Calculated properties

Formula  Space group  Functional  Bulk modulus [GPa]
YSc2InN4  Pmmm  PBEsol  191